| Compound | Symmetry | System | Theory | Remark | Result |
|---|---|---|---|---|---|
| ordered Ta0.75Nb0.25S2 | - | arsenic substitutional on sulfur (next to 1 Nb and 2 Ta) in a sheet, 1 of 24 replaced | PBEsol | - | density of electronic states g(E) within roughly 0.4 eV on either side of the Fermi level 0.594 states/eV per atom |
| 6R-CaSi2 | R-3m | Na substituting for Ca, 1 in 8 | WC | - | density of electronic states g(E) within roughly 0.4 eV on either side of the Fermi level 0.174 states/eV per atom |
| cubic VC | - | nitrogen substitutional on carbon, 1 of 16 replaced | PBEsol | - | density of electronic states g(E) within roughly 0.4 eV on either side of the Fermi level 0.536 states/eV per atom |
| intermetallic NbW | Pm-3m, No. 221 | - | PW91 | - | density of electronic states g(E) within roughly 0.4 eV on either side of the Fermi level 0.684 states/eV per atom; enthalpy of mixing ΔH_mix with respect to pure Im-3m niobium and Im-3m tungsten -47.56 meV atom⁻¹ |
| nickel palladium silicide (Ni3PdSi4) | Pm, No. 6 | indium substitutional on silicon (site 4 of 4), 12.5% In doping | PBEsol | - | density of electronic states g(E) within roughly 0.4 eV on either side of the Fermi level 0.289 states/eV per atom |
| copper manganese gallium telluride (Cu2MnGaTe4) | I-4, No. 82 | tin substitutional on gallium, 1 of 4 replaced | PBE | - | density of electronic states g(E) within roughly 0.4 eV on either side of the Fermi level 0.281 states/eV per atom; spin polarisation near the Fermi level 64.95 %; net spin magnetisation per cell 16.97 μB; largest on-site spin moment 3.879 μB |
| intermetallic TaW6 | Fmmm, No. 69 | - | PBE | doubtful: the average over energy may be far from the value at the Fermi level itself, and can even change the other way | density of electronic states g(E) within roughly 0.4 eV on either side of the Fermi level 0.455 states/eV per atom |
| molybdenum carbide (MoC) | P63/mmc, No. 194 | indium substitutional on molybdenum, 1 of 18 replaced | optB86b-vdW | - | density of electronic states g(E) within roughly 0.4 eV on either side of the Fermi level 0.381 states/eV per atom |
| Ag7In3 | P3m1 | - | PBE | - | density of electronic states g(E) within roughly 0.4 eV on either side of the Fermi level 0.325 states/eV per atom |
| titanium molybdenum tin sulfide (TiMo2SnS8) | C2/m, No. 12 | - | PBE | - | density of electronic states g(E) within roughly 0.4 eV on either side of the Fermi level 0.502 states/eV per atom |
| intermetallic Hf3Ti2Ga3 | P63/mcm, No. 193 | - | PBEsol | - | density of electronic states g(E) within roughly 0.4 eV on either side of the Fermi level 0.867 states/eV per atom; spin polarisation near the Fermi level -4.53 %; largest on-site spin moment 0.206 μB |
| rock-salt LaTe | - | scandium substitutional on lanthanum, 1 of 16 replaced | PBE | - | density of electronic states g(E) within roughly 0.4 eV on either side of the Fermi level 0.759 states/eV per atom |
| intermetallic Fe2CoPt2Ni3 | C2/m, No. 12 | zinc substitutional on iron (site 1 of 2), 12.5% Zn doping | PBE | - | density of electronic states g(E) within roughly 0.4 eV on either side of the Fermi level 0.871 states/eV per atom; spin polarisation near the Fermi level -53.16 %; net spin magnetisation per cell 37.59 μB; largest on-site spin moment 2.965 μB |
| MnPd2 | Pnma | neutral Pd vacancy (site 1 of 2), 24-atom cell | r²SCAN | - | density of electronic states g(E) within roughly 0.4 eV on either side of the Fermi level 0.339 states/eV per atom; net spin magnetisation per cell 0.031 μB; largest on-site spin moment 4.209 μB |
| GeSi4C | P3m1, No. 156 | neutral silicon-on-germanium antisite, periodic cell with 24 atoms | PBEsol | - | density of electronic states g(E) within roughly 0.4 eV on either side of the Fermi level 0.143 states/eV per atom |
| GeSi3C3Sn | Cm, No. 8 | phosphorus substitutional on silicon (next to 2 C), 16.7% P doping | LDA | - | density of electronic states g(E) within roughly 0.4 eV on either side of the Fermi level 0.142 states/eV per atom |
| intermetallic ThAl3 | P63/mmc, No. 194 | - | r2SCAN+SOC | - | density of electronic states g(E) within roughly 0.4 eV on either side of the Fermi level 0.451 states/eV per atom |
| Hf2SiAs3 | P-4m2, No. 115 | germanium substitutional on arsenic (8-fold site), 1 of 12 replaced | PBEsol | - | density of electronic states g(E) within roughly 0.4 eV on either side of the Fermi level 0.281 states/eV per atom |
| TaNbC | P3m1 | - | WC | - | density of electronic states g(E) within roughly 0.4 eV on either side of the Fermi level 0.387 states/eV per atom |
| beryllium yttrium tantalum silicide (Be2YTaSi2) | P-3m1, No. 164 | - | LAK | - | density of electronic states g(E) within roughly 0.4 eV on either side of the Fermi level 0.191 states/eV per atom |
| tungsten molybdenum chromium nitride (W2MoCrN4) | P-3m1, No. 164 | neutral molybdenum monovacancy, periodic cell with 32 atoms | PBEsol | doubtful | density of electronic states g(E) within roughly 0.4 eV on either side of the Fermi level 0.484 states/eV per atom |
| Pd6GeSi2 | P3 | neutral Si vacancy (site 2 of 2), 27-atom cell | AM05 | - | density of electronic states g(E) within roughly 0.4 eV on either side of the Fermi level 0.366 states/eV per atom |
| barium gallium hydride (BaGa2H2) | P-3m1, No. 164 | oxygen substitutional on hydrogen, 1 of 12 replaced | PBE | - | density of electronic states g(E) within roughly 0.4 eV on either side of the Fermi level 0.103 states/eV per atom |
| lithium cobalt arsenide (LiCoAs) | P4/nmm, No. 129 | gallium substitutional on lithium, 25% Ga doping | PBEsol | - | density of electronic states g(E) within roughly 0.4 eV on either side of the Fermi level 0.633 states/eV per atom; spin polarisation near the Fermi level 12.16 %; net spin magnetisation per cell 1.484 μB; largest on-site spin moment 0.345 μB |
| Ta2PdS3Se3 | Cm, No. 8 | neutral tantalum monovacancy (next to 4 S and 3 Se), periodic cell with 27 atoms | PBE+D3(BJ) | - | density of electronic states g(E) within roughly 0.4 eV on either side of the Fermi level 0.242 states/eV per atom |
| TiWSiGe | Pmm2, No. 25 | - | WC | - | density of electronic states g(E) within roughly 0.4 eV on either side of the Fermi level 0.465 states/eV per atom |
| AuCu3-type Pd3Mg | - | - | LDA | - | density of electronic states g(E) within roughly 0.4 eV on either side of the Fermi level 0.839 states/eV per atom |
| hafnium tantalum carbide (HfTa3C4) | Pm-3m, No. 221 | boron substitutional on carbon (next to 2 Hf and 4 Ta), 1 of 16 replaced | PBE | doubtful | density of electronic states g(E) within roughly 0.4 eV on either side of the Fermi level 0.302 states/eV per atom |
| Pt3S2Se4 | C2/m, No. 12 | neutral platinum-on-sulfur antisite, periodic cell with 27 atoms | PBEsol | - | density of electronic states g(E) within roughly 0.4 eV on either side of the Fermi level 0.226 states/eV per atom |
| In4O3Te3 | P1 | neutral In vacancy (site 3 of 4), 30-atom cell | r²SCAN | - | density of electronic states g(E) within roughly 0.4 eV on either side of the Fermi level 0.185 states/eV per atom |
| SbNbS4 | P-6m2, No. 187 | - | vdW-DF-cx | doubtful | density of electronic states g(E) within roughly 0.4 eV on either side of the Fermi level 0.576 states/eV per atom |
| KSnO3 | P4mm | - | PBE | doubtful | density of electronic states g(E) within roughly 0.4 eV on either side of the Fermi level 0.757 states/eV per atom |